Calculated properties

We ran r2SCAN on a neutral Ti-on-Hf antisite defect (TiHf) in HfTiSi<sub>4</sub> [F222] (36-atom supercell) and found that its mean density of states in a window of roughly ±0.4 eV centred on E<sub>F</sub> is 0.334 states/eV per atom.

We ran PET-OMat-S (machine-learned potential) on PtPd<sub>3</sub>Ag<sub>2</sub> [P2<sub>1</sub>/m] and found that its VRH shear modulus G is 47.22 GPa, its Hill-averaged Young's modulus is 127.9 GPa, its Voigt-Reuss-Hill Poisson ratio ν<sub>VRH</sub> is 0.354, its speed of sound (longitudinal, polycrystalline) is 4.081 km/s, its v<sub>t</sub> (polycrystal) is 1.938 km/s and its Debye temperature Θ<sub>D</sub> from the average sound velocity is 257.2 K.

We ran r2SCAN on a neutral B interstitial defect (B<sub>i</sub>) in HfCoAl<sub>2</sub> [P4/mmm] (pure-element reservoirs, 32-atom supercell) and found that its energy of formation is 0.47 eV.

When W substituting for Ta (WTa) in TaNbMo<sub>2</sub>C<sub>2</sub> [P3m1] (site fraction 1/4) is calculated with r2SCAN+D3(BJ), the mean density of states in a window of roughly ±0.4 eV centred on E<sub>F</sub> is 0.377 states/eV per atom.

When Al<sub>8</sub>As<sub>3</sub>PSb<sub>4</sub> [R-3m] is calculated with PET-MAD-S 1.6 (machine-learned potential), the Debye temperature Θ<sub>D</sub> from the average sound velocity is 325.5 K.

We ran HSE06 on Mg<sub>3</sub>HgTeSe<sub>3</sub> [R3m] and found that its calculated energy gap is 1.98 eV.

We ran PBEsol on W substituting for Nb (WNb) (next to 3 C and 3 N) in Zr<sub>3</sub>Nb<sub>2</sub>CN<sub>4</sub> [Cm] (site fraction 1/6) (remark: doubtful: the cell isn't fully relaxed) and found that its mean density of states in a window of roughly ±0.4 eV centred on E<sub>F</sub> is 0.343 states/eV per atom.

When W substituting for Ga in zinc-blende GaP [F-43m] (1 in 16) is calculated with r2SCAN, the total spin magnetic moment of the cell is 1 Bohr magnetons and the largest atomic spin magnetic moment is 0.545 Bohr magnetons.

When Fr3KBr2Cl2 [Cmmm] is calculated with r2SCAN, the enthalpy of formation is -2.09 eV atom⁻¹.

When Sr<sub>5</sub>N<sub>2</sub>SeS [Cm] is calculated with HSE06, the enthalpy of formation is -1.23 eV atom⁻¹.

We ran r2SCAN on Ta substituting for Ti (TaTi) (14-fold site) in Ti<sub>2</sub>Ni<sub>2</sub>Cu<sub>2</sub>InAl [P-4m2] (site fraction 1/8) and found that its mean density of states in a window of roughly ±0.4 eV centred on E<sub>F</sub> is 0.438 states/eV per atom.

We ran r2SCAN+SOC on the neutral Sc vacancy (VSc) (15-fold site) in Sc<sub>2</sub>Ru<sub>12</sub>P<sub>7</sub> [P-6] (42-atom supercell) and found that its mean density of states in a window of roughly ±0.4 eV centred on E<sub>F</sub> is 0.565 states/eV per atom.

We ran r2SCAN on Cl substituting for Br (ClBr) (2-fold site) in Ag<sub>2</sub>PbBr<sub>4</sub> [C2/m] (site fraction 1/16) and found that its lattice parameter a is 12.60 Å, its b is 4.545 Å, its unit cell dimension c is 7.849 Å, its average bond length at the dopant site (2 nearest neighbors) is 2.577 Å and its volume change per atom is -1.034 %.

When MgNi<sub>3</sub> [P6<sub>3</sub>/mmc] is calculated with CHGNet 0.3.0 (machine-learned potential), the volume is 12.2 Å3/atom.

When a neutral Mg vacancy (next to 1 In, 7 Mg and 5 Zn) in Mg3ZnIn [C2/m] (30-atom cell) is calculated with LDA, the mean density of states in a window of roughly ±0.4 eV centred on E<sub>F</sub> is 0.371 states/eV per atom.

We ran PBEsol+SOC on tetragonal iron disilicide and found that its mean density of states in a window of roughly ±0.4 eV centred on E<sub>F</sub> is 0.409 states/eV per atom.